LuCuSn in P63mc (r2SCAN structure) was studied in r2SCAN with spin–orbit coupling + Boltzmann transport with a constant relaxation time (remark: the same calculation in r2SCAN missed its lab check on Hall coefficients for a constant mean free path; the mean Hall coefficient's sign depends on the scattering that is assumed; so anisotropic that a polycrystal's value can lie far from the mean), where its ordinary Hall coefficient R$_{0}$ at 295 K in a weak field parallel to a (negative for electron-like carriers) equals 16.2 ×10⁻¹⁰ m³/C, its low-field ordinary R$_{H}$ (295 K, H ∥ c) equals 27.1 ×10⁻¹⁰ m³/C and its direction-averaged ordinary low-field Hall coefficient R$_{H}$ at 295 K (negative for electrons) equals 19.8 ×10⁻¹⁰ m³/C.
Within DFT-r2SCAN, layered hexagonal (held flat) Al0.67Sc0.33N with Lu on 8.33% of the cation sites (stress-free, one quasi-random Al28Sc16Lu4N48 cell) (remark: not checked against measurements) is found to have an energy above the wurtzite phase of 82.8 meV per formula unit.
Within r2SCAN+rVV10, Sr-doped monoclinic HfO$_{2}$ (P21/c) with Sr on 3.12% of cation sites and charge-compensating vacancies on 1.56% of O sites (in-plane lattice fixed to the polar phase's (111) plane at +2% biaxial strain, most stable orientation of this phase, one Hf$_{31}$SrO$_{63}$ special quasirandom structure) is found to have a mean q$_{B}$(Sr) of 1.59 e, a mean q$_{B}$(Hf) of 2.71 e and a mean q$_{B}$(O) of -1.36 e.
The initial uptake of tricarbonyl(trimethylenemethane)ruthenium after the inhibitor N,N-dimethylaniline (100 Pa; a full layer wherever it stays) on clean TiN(100) vs. amorphous Si$_{3}$N$_{4}$ (4.3 NH$_{2}$/nm², 4.3 NH/nm²) (at 10 Pa precursor) was studied in transition-state theory on rev-vdW-DF2//r2SCAN+rVV10 (no better than guessing on published processes) (remark: this method missed its lab check on sticking probabilities; first steps on ideal surfaces, not a film's selectivity; one patch of a glass that a learned potential made; the limits are for a further step that takes 1 s or no time; the slab has a lower form; this approach missed its lab check on selectivity), where its lower limit of log10(uptake rate on TiN(100) / uptake rate on Si$_{3}$N$_{4}$) at 150 °C equals 3.8, its lower limit of log10(uptake rate on TiN(100) / uptake rate on Si$_{3}$N$_{4}$) at 250 °C equals 0.6, its lower limit of log10(uptake rate on TiN(100) / uptake rate on Si$_{3}$N$_{4}$) at 350 °C equals -1.6, its upper limit of the base-10 logarithm of the uptake rate on TiN(100) relative to Si$_{3}$N$_{4}$ at 150 °C equals 13.7, its upper limit of the base-10 logarithm of the uptake rate on TiN(100) relative to Si$_{3}$N$_{4}$ at 250 °C equals 12.0 and its upper limit of the base-10 logarithm of the uptake rate on TiN(100) relative to Si$_{3}$N$_{4}$ at 350 °C equals 9.7.
the reaction Ru(acac)3* → Ru(acac)2* + acac* on Ru(0001) precovered with 7.5 H per nm² (1.59 nm² cell, acac: acetylacetonate) was studied in harmonic transition-state theory on optB88-vdW//rev-vdW-DF2 (remark: the same calculation in rev-vdW-DF2 missed its lab check on clean surfaces' barriers; DFT didn't follow the whole path; may be too fast, as any rise to the separated fragments isn't counted), where its log10 of the forward rate constant in s⁻¹ at 200 °C equals 9.7, its log10 of the forward rate constant in s⁻¹ at 300 °C equals 10.2 and its log10 of the forward rate constant in s⁻¹ at 400 °C equals 10.6.
Within ωB97M-V/C-PCM//B3LYP-D4, the scission of the boron–fluorine bond of the anion [BF$_{3}$-F]⁻ by aqueous OH⁻ (direct mechanism with no adduct intermediate, 3 additional explicit waters, etchant concentration 1 mol/L) (remark: this method missed its lab check; continuum solvation is poor at so high a charge) is found to have a G(reactant complex) − G(separated reactants) at 25 °C of 39.4 kJ/mol, a Gibbs free energy of the transition state (B–O formation, B–F cleavage and H transfer) relative to the separated reactants at 25 °C of 198.0 kJ/mol and a Gibbs free energy change from the separated reactants to the product complex at 25 °C of -1.1 kJ/mol.
Within DFT-HSE06, a C interstitial defect in sapphire (Al$_{2}$O$_{3}$) (total magnetic moment 0 μB for q = +2 and 1 μB for q = +1, metastable configuration at q = +2) (remark: the same atoms are lower as another defect; one charge is never the lowest (negative U); such values missed their lab check) is found to have a relaxation energy in charge state +2, from the equilibrium geometry of charge state +1 of 1.94 eV, a Huang–Rhys factor in charge state +2, starting from the geometry of charge state +1 of 24, an effective phonon energy ħΩ in charge state +2, along the +2/+1 configuration coordinate of 77 meV, an effective phonon energy ħΩ in charge state +1, along the +2/+1 configuration coordinate of 57 meV and an emission FWHM at 0 K for hole capture in charge state +1 of 0.58 eV.
Within r2SCAN ΔSCF on HSE06 geometries, an Al atom (bonded to 5 O at 1.76 to 1.90 Å; 4.4 Å from the defect's centre; 0.3 Å into the amorphous Al2O3 from the interface) at interstitial H (charge +1; 1.6 Å into the amorphous Al2O3 from the interface) in a stack of non-crystalline ZrO$_{2}$ layer over a non-crystalline Al$_{2}$O$_{3}$ underlayer (remark: atoms' shifts narrowly missed their lab check; one small model of the interface; the frozen core made Al's shifts 12% off in test molecules) is found to have a ΔE$_{B}$(Al 2p) referenced to the average line position inside the a-Al$_{2}$O$_{3}$ layer without the defect of -0.49 eV.
Within optB88-vdW//rev-vdW-DF2, the reaction Al(Me-amd)(C2H5)* → Al(Me-amd)* + C2H5* on Al-terminated RuAl(100) (Me-amd: N,N'-dimethylacetamidinate) (remark: this method puts whole depositions too far uphill) is found to have a ΔE$_{r}$ (each adsorbed species calculated separately) of 0.27 eV.
Within HSE06 on r2SCAN geometries, an In atom (neighbours O at 2.14, 2.15, 2.16, 2.17, 2.21 and 2.27 Å; nearest metal Zn at 3.20 Å; 4.55 Å from the defect) at an O vacancy (charge +1; the missing O was bonded to 2 In and 2 Zn; nearest metals In at 1.9 Å, Zn at 2.2 Å, In at 2.3 Å, Zn at 2.6 Å and In at 3.4 Å) in a-In–Ga–Zn–O with cation ratio In:Ga:Zn = 4:2:3 (remark: a learned potential made the glass; this form is never the stable one in HSE06) is found to have an integrated s spin density within the atom's PAW sphere of 0.001 electrons, a p-orbital spin population in the atom's PAW sphere of 0.001 electrons and a d-orbital spin population in the atom's PAW sphere of 0.001 electrons.
Within optB86b-vdW on r2SCAN geometries, vacancy-mediated migration of Cu in TaC (tantalum carbide) in Fm$\bar{3}$m (substitutional on the Ta site, paired with V_Ta) (remark: not checked against measurements; activation energies built on it missed their lab check) is found to have a migration barrier in all three dimensions of 4.14 eV and a highest transition-state energy among the impurity hops, referenced to the ground-state impurity–vacancy complex of 0.26 eV.
The O atom (of those within 4 Å) whose 1s level changes most at an O vacancy (charge 0) in amorphous-phase In$_{2}$O$_{3}$ was studied in r2SCAN with a full core hole (remark: such values missed their lab check; a learned potential made the glass; most sites may ionize in a larger cell; some sites aren't minima in HSE06; some sites include a lasting rearrangement of the glass), where its mean O K-edge centroid energy for 12 sites (528–548 eV window, 1 eV broadening, calibrated against the experimental ZnO peak) equals 538.13 eV, its O K-edge NEXAFS centroid position over 528–548 eV, lowest among 12 sites, after broadening by 1 eV and aligning to the peak measured for ZnO equals 537.64 eV, its maximum over 12 sites of the intensity-weighted mean energy of the O K-edge absorption in the 528–548 eV range, with 1 eV broadening and calibration to the measured ZnO peak equals 538.59 eV, its O K-edge NEXAFS centroid variability between sites (1 SD, n = 12) equals 0.27 eV, its centre of gravity of the oxygen K-edge absorption spectrum over 528–548 eV, with 1 eV broadening and calibration to the measured peak of ZnO, averaged across the 5 sites with 3 In as bonded neighbours equals 538.17 eV and its centre of gravity of the oxygen K-edge absorption spectrum over 528–548 eV, with 1 eV broadening and calibration to the measured peak of ZnO, averaged across the 7 sites with 4 In as bonded neighbours equals 538.11 eV.